Simulation summary

PdPtF8 (Imm2) by SevenNet-0 (machine-learned potential) (remark: doubtful: the cell and its end members may not have kept one structure) => PdF4–PtF4 mixing energy (I41md endmembers as reference) 4.061 meV atom⁻¹